Simulation summary

GaAlInAs3 (Cm) by DFT (LDA) -> electron effective mass 0.04 m_e
VO2 (vanadium(IV) oxide) (I4/mmm) by DFT-r2SCAN -> formation energy -2.6 eV/atom [measured: VO2 (distorted TiO2 type, P21/c): formation enthalpy = -718 kJ/mol]
PbLa3 (Pm-3m) by DFT-PBEsol -> density 8.371 g/cm³, mean distance to the nearest neighbour 3.524 Å, lattice constant a 4.983 Å, mean distance from the Pb site to its 12 nearest neighbours 3.524 Å
Sn4Ir3Pt (R3) by PET-OMat-S (machine-learned potential) -> formation energy -0.2 eV/atom